DFT results

At the DFT-LDA level, polar o-Hf0.5Zr0.5O2 with 6.25% of the cations replaced by Ga and 1.56% of the O sites left vacant as compensation ((001) thin film, in-plane biaxial strain 0%, one Hf15Zr15Ga2O63 quasirandom supercell, homogeneous ferroelectric switching along the Pbcm path in which O²⁻ penetrates the cation planes) (remark: not checked against measurements) shows an energy barrier to polarisation reversal, ΔEb of 139.1 meV per formula unit, an energy of the polarization-reversed state with respect to the starting state, for a fixed dopant arrangement of 7.2 meV per formula unit and a Ps = ΔP/2 along the c axis of 70.4 μC/cm². According to HSE06 on r²SCAN+rVV10 geometries, wurtzite GaN co-doped with Zn (4.17% of cation sites) and Hf (4.17% of cation sites) (zero pressure, single Ga44Zn2Hf2N48 SQS realization, lowest switching path found with all atoms free to move independently, 48 f.u.) (remark: not checked against measurements) has an energy barrier to polarisation reversal, ΔEb of 106.3 meV per formula unit. According to r²SCAN+rVV10, wurtzite GaN co-doped with Ca (8.33% of cation sites) and Ge (8.33% of cation sites) (zero stress, one Ga40Ca4Ge4N48 SQS supercell, coherent switching path through the planar layered-hexagonal structure) (remark: not checked against measurements) has an energy barrier to polarisation reversal, ΔEb of 421.7 meV per formula unit, an energy of the polarization-reversed state with respect to the starting state, for a fixed dopant arrangement of 2.7 meV per formula unit and a Ps = ΔP/2 along the c axis of 130.9 μC/cm². At the r²SCAN+rVV10 level, wurtzite AlN with Mg on 4.17% of the cation sites and O on 4.17% of the anion sites (stress-free, one quasi-random Al46Mg2N46O2 cell, uniform polarization reversal through the layered hexagonal structure) (remark: not checked against measurements) shows an energy barrier to polarisation reversal, ΔEb of 200.7 meV per formula unit and an energy of the polarization-reversed state with respect to the starting state, for a fixed dopant arrangement of -0.1 meV per formula unit. According to r²SCAN+rVV10, wurtzite GaN co-doped with Ca (16.7% of cation sites) and Ti (16.7% of cation sites) (zero stress, one Ga32Ca8Ti8N48 SQS supercell, coherent switching path through the planar layered-hexagonal structure) (remark: not checked against measurements) has an energy barrier to polarisation reversal, ΔEb of 270.3 meV per formula unit, an energy of the polarization-reversed state with respect to the starting state, for a fixed dopant arrangement of 0.4 meV per formula unit and a Ps = ΔP/2 along the c axis of 120.6 μC/cm². According to HSE06 on r²SCAN+rVV10 geometries, polar orthorhombic (Pca21) ZrO2 with Gd on 6.25% of the cation sites and compensating vacancies on 1.56% of the O sites ((111) film at -1% biaxial strain, one quasi-random Zr30Gd2O63 cell, uniform polarization reversal with oxygen crossing the cation planes, through Pbcm) (remark: not checked against measurements) has an energy barrier to polarisation reversal, ΔEb of 174.7 meV per formula unit. At the r²SCAN+rVV10 level, Pca2₁ Hf0.5Zr0.5O2 with Ga on 12.5% and Ta on 12.5% of the cation sites (zero stress, single Hf12Zr12Ga4Ta4O64 SQS cell, homogeneous polarization switching with polar and spacer layers interchanged) (remark: not checked against measurements; another path to the same state is lower) shows an energy barrier to polarisation reversal, ΔEb of 33.2 meV per formula unit. According to GGA-PBEsol, polar o-HfO2 with 12.5% of the cations replaced by Fe and 3.12% of the O sites left vacant as compensation (zero pressure, single Hf28Fe4O62 SQS realization, uniform (no nucleation or domain walls) switching via Pbcm with through-plane O displacement past the cations) (remark: not checked against measurements; includes an atom's hop to another site) has an energy barrier to polarisation reversal, ΔEb of 134.3 meV per formula unit, an energy of the polarization-reversed state with respect to the starting state, for a fixed dopant arrangement of 17.9 meV per formula unit and a Ps = ΔP/2 along the c axis of 72.3 μC/cm². According to DFT-LDA, polar o-Hf0.5Zr0.5O2 with 6.25% of the cations replaced by Sc and 1.56% of the O sites left vacant as compensation ((111) thin film, in-plane biaxial strain 0%, one Hf15Zr15Sc2O63 quasirandom supercell, homogeneous ferroelectric switching along the Pbcm path in which O²⁻ penetrates the cation planes) (remark: not checked against measurements) has an energy barrier to polarisation reversal, ΔEb of 152.0 meV per formula unit, an energy of the polarization-reversed state with respect to the starting state, for a fixed dopant arrangement of 2.2 meV per formula unit and a Ps = ΔP/2 along the c axis of 66.6 μC/cm². According to GGA-PBEsol, boron-doped wurtzite GaN (16.7% of cation sites) (0% biaxially strained (0001) film, disorder represented by a single Ga40B8N48 SQS, concerted polarization flip through the flat-layered hexagonal structure) (remark: not checked against measurements) has an energy barrier to polarisation reversal, ΔEb of 410.0 meV per formula unit and an energy of the polarization-reversed state with respect to the starting state, for a fixed dopant arrangement of 3.1 meV per formula unit. At the DFT-LDA level, Pca2₁ HfO2 with In on 3.12% and Ta on 3.12% of the cation sites (zero stress, single Hf30InTaO64 SQS, homogeneous polarization switching via the tetragonal phase) (remark: not checked against measurements) shows an energy barrier to polarisation reversal, ΔEb of 76.5 meV per formula unit, an energy of the polarization-reversed state with respect to the starting state, for a fixed dopant arrangement of -0.6 meV per formula unit and a Ps = ΔP/2 along the c axis of 56.7 μC/cm². At the r²SCAN level, Pca2₁ ZrO2 with Ga on 6.25% and Nb on 6.25% of the cation sites (zero stress, single Zr28Ga2Nb2O64 SQS cell, homogeneous polarization switching with polar and spacer layers interchanged) (remark: not checked against measurements; another path to the same state is lower) shows an energy barrier to polarisation reversal, ΔEb of 44.0 meV per formula unit. At the GGA-PBEsol level, Pca2₁ Hf0.5Zr0.5O2 with Y on 6.25% and Ta on 6.25% of the cation sites (zero pressure, single Hf14Zr14Y2Ta2O64 SQS realization, lowest switching path found with all atoms free to move independently, 32 f.u.) (remark: not checked against measurements) shows an energy barrier to polarisation reversal, ΔEb of 45.2 meV per formula unit. At the DFT-LDA level, yttrium-doped wurtzite Ga0.75Sc0.25N (2.08% of cation sites) (zero stress, one Ga35Sc12YN48 SQS supercell, coherent switching path through the planar layered-hexagonal structure) (remark: not checked against measurements) shows an energy barrier to polarisation reversal, ΔEb of 240.7 meV per formula unit and an energy of the polarization-reversed state with respect to the starting state, for a fixed dopant arrangement of 4.3 meV per formula unit. At the GGA-PBEsol level, the noncentrosymmetric orthorhombic Pca2₁ polymorph of ZrO2 (-1% biaxially strained (111) film, homogeneous polarization reversal by polar/spacer layer interchange) (remark: not checked against measurements) shows an energy barrier to polarisation reversal, ΔEb of 40.2 meV per formula unit and a Ps = ΔP/2 along the c axis of 56.7 μC/cm². At the GGA-PBEsol level, strontium-doped wurtzite ZnO (4.17% of cation sites) (zero pressure, single Zn46Sr2O48 SQS realization, lowest switching path found with all atoms free to move independently, 48 f.u.) (remark: not checked against measurements) shows an energy barrier to polarisation reversal, ΔEb of 52.5 meV per formula unit. At the HSE06 on r²SCAN+rVV10 geometries level, polar o-ZrO2 with 6.25% of the cations replaced by Sc and 1.56% of the O sites left vacant as compensation ((001) epitaxial film, 0% biaxial strain, alloy modeled by one Zr30Sc2O63 SQS, polarization reversal of 32 formula units along the lowest path found without constraints) (remark: not checked against measurements; the path passes a structure below both polar states) shows an energy barrier to polarisation reversal, ΔEb of 32.5 meV per formula unit. At the HSE06 on r²SCAN+rVV10 geometries level, lanthanum-doped wurtzite Al0.67Sc0.33N (16.7% of cation sites) (+3% biaxially strained (0001) film, disorder represented by a single Al24Sc16La8N48 SQS, concerted polarization flip through the flat-layered hexagonal structure) (remark: not checked against measurements) shows an energy barrier to polarisation reversal, ΔEb of 145.6 meV per formula unit. According to GGA-PBEsol, polar orthorhombic (Pca2_1) HfO2, La on 3.12% of cation sites, Gd on 3.12% of cation sites, compensating O vacancies on 1.56% of O sites (zero stress, single Hf30LaGdO63 SQS cell, homogeneous polarization switching with polar and spacer layers interchanged) (remark: not checked against measurements; another path to the same state is lower) has an energy barrier to polarisation reversal, ΔEb of 88.5 meV per formula unit. According to r²SCAN, gallium-doped wurtzite Al0.75Sc0.25N (8.33% of cation sites) (-2% biaxially strained (0001) film, disorder represented by a single Al32Sc12Ga4N48 SQS, concerted polarization flip through the flat-layered hexagonal structure) (remark: not checked against measurements) has an energy barrier to polarisation reversal, ΔEb of 468.7 meV per formula unit and an energy of the polarization-reversed state with respect to the starting state, for a fixed dopant arrangement of 5.5 meV per formula unit. According to r²SCAN+rVV10, cation-deficient wurtzite Al0.67Sc0.33N with 4.17% of cation sites vacant to compensate Ti on 12.5% of cation sites (zero pressure, single Al24Sc16Ti6N48 SQS realization, lowest switching path found with all atoms free to move independently, 48 f.u.) (remark: not checked against measurements; the saddle is unconfirmed) has an energy barrier to polarisation reversal, ΔEb of 11.4 meV per formula unit. According to GGA-PBEsol, wurtzite GaN co-doped with Li (2.08% of cation sites) and Zr (4.17% of cation sites) (zero pressure, single Ga45Zr2LiN48 SQS realization, lowest switching path found with all atoms free to move independently, 48 f.u.) (remark: not checked against measurements) has an energy barrier to polarisation reversal, ΔEb of 103.3 meV per formula unit. At the r²SCAN level, lutetium-doped wurtzite AlN (33.3% of cation sites) (+2% biaxially strained (0001) film, disorder represented by a single Al32Lu16N48 SQS, concerted polarization flip through the flat-layered hexagonal structure) (remark: not checked against measurements) shows an energy barrier to polarisation reversal, ΔEb of 211.6 meV per formula unit, an energy of the polarization-reversed state with respect to the starting state, for a fixed dopant arrangement of 1.6 meV per formula unit and a Ps = ΔP/2 along the c axis of 97.2 μC/cm². According to GGA-PBEsol, lutetium-doped wurtzite GaN (8.33% of cation sites) ((0001) epitaxial film, -1% biaxial strain, alloy modeled by one Ga44Lu4N48 SQS, polarization reversal of 48 formula units along the lowest path found without constraints) (remark: not checked against measurements) has an energy barrier to polarisation reversal, ΔEb of 105.2 meV per formula unit. At the DFT-LDA level, polar orthorhombic (Pca21) Hf0.5Zr0.5O2 with Ti on 3.12% of the cation sites (stress-free, one quasi-random Zr16Hf15TiO64 cell, uniform polarization reversal through the tetragonal structure) (remark: not checked against measurements) shows an energy barrier to polarisation reversal, ΔEb of 53.7 meV per formula unit, an energy of the polarization-reversed state with respect to the starting state, for a fixed dopant arrangement of -0.2 meV per formula unit and a Ps = ΔP/2 along the c axis of 57.0 μC/cm². At the HSE06 on r²SCAN+rVV10 geometries level, polar orthorhombic (Pca2_1) Hf0.5Zr0.5O2, Al on 6.25% of cation sites, Si on 3.12% of cation sites, compensating O vacancies on 1.56% of O sites (zero pressure, single Zr15Hf14Al2SiO63 SQS realization, lowest switching path found with all atoms free to move independently, 32 f.u.) (remark: not checked against measurements; the polar phase is strongly distorted) shows an energy barrier to polarisation reversal, ΔEb of 16.5 meV per formula unit. According to HSE06 on r²SCAN+rVV10 geometries, boron-doped wurtzite AlN (20.8% of cation sites) (zero stress, one Al38B10N48 SQS supercell, coherent switching path through the planar layered-hexagonal structure) (remark: not checked against measurements) has an energy barrier to polarisation reversal, ΔEb of 320.5 meV per formula unit. According to r²SCAN+rVV10, gadolinium-doped wurtzite GaN (16.7% of cation sites) (zero stress, one Ga40Gd8N48 SQS supercell, coherent switching path through the planar layered-hexagonal structure) (remark: not checked against measurements) has an energy barrier to polarisation reversal, ΔEb of 375.9 meV per formula unit and an energy of the polarization-reversed state with respect to the starting state, for a fixed dopant arrangement of 4.5 meV per formula unit. At the GGA-PBEsol level, polar orthorhombic (Pca21) Hf0.5Zr0.5O2 with La on 6.25% of the cation sites and compensating vacancies on 1.56% of the O sites ((001) film at -3% biaxial strain, one quasi-random Hf15Zr15La2O63 cell, lowest unconstrained path found for polarization reversal in 32 formula units) (remark: not checked against measurements; the path passes a structure below both polar states) shows an energy barrier to polarisation reversal, ΔEb of 23.7 meV per formula unit. According to r²SCAN+rVV10, Hf0.5Zr0.5O2:(Gd,F) in the polar Pca2₁ phase, 3.12% cation-site Gd and 1.56% anion-site F (zero stress, single Zr16Hf15GdO63F SQS cell, homogeneous polarization switching with polar and spacer layers interchanged) (remark: not checked against measurements; another path to the same state is lower) has an energy barrier to polarisation reversal, ΔEb of 98.6 meV per formula unit. At the r²SCAN+rVV10 level, cation-deficient wurtzite GaN with 6.25% of cation sites vacant to compensate Hf on 18.8% of cation sites (zero pressure, single Ga36Hf9N48 SQS realization, lowest switching path found with all atoms free to move independently, 48 f.u.) (remark: not checked against measurements) shows an energy barrier to polarisation reversal, ΔEb of 69.5 meV per formula unit. According to r²SCAN+rVV10, polar o-HfO2 with 6.25% of the cations replaced by Bi and 1.56% of the O sites left vacant as compensation (zero pressure, single Hf30Bi2O63 SQS realization, uniform (no nucleation or domain walls) switching via Pbcm with through-plane O displacement past the cations) (remark: not checked against measurements) has an energy barrier to polarisation reversal, ΔEb of 158.7 meV per formula unit, an energy of the polarization-reversed state with respect to the starting state, for a fixed dopant arrangement of 1.6 meV per formula unit and a Ps = ΔP/2 along the c axis of 67.6 μC/cm².